Simulation summary

SiO2(0001) (α-quartz, 9.7 geminal SiOH/nm²), etch step (*O)2SiF2 + HCl(g) + H2O(g) → (*O)SiClF2 + *OH + H2O(g) (HCl breaking the Si-O back bond, with H2O as the proton's relay), 1.44 nm² cell | r2SCAN+rVV10 | highest occupied level of the slab (before the step, relative to vacuum): -8.17 eV | lowest unoccupied level of the slab (before the step, relative to vacuum): -1.95 eV | highest occupied level of the slab (after the step, with any gaseous product gone, relative to vacuum): -8.16 eV | lowest unoccupied level of the slab (after the step, with any gaseous product gone, relative to vacuum): -1.90 eV
(100) silicon with a 2×1 dimer reconstruction and every dimer atom singly F-terminated, etch step (*Si)2(*SiF)SiF + H2O(g) → (*Si)2(*SiF)Si(OH) + HF(g) (H2O replacing F), 1.18 nm² cell | r2SCAN+rVV10 (remark: its k-points omit Γ, so the gap may be too wide) | highest occupied level of the slab (before the step, relative to vacuum): -6.77 eV | lowest unoccupied level of the slab (before the step, relative to vacuum): -5.34 eV | highest occupied level of the slab (after the step, with any gaseous product gone, relative to vacuum): -6.41 eV